Simulation summary

- C₃LiN₃Na₂O₃ (space group #8): MACE-MPA-0 (machine-learned potential) ΔEf -1.09 eV atom⁻¹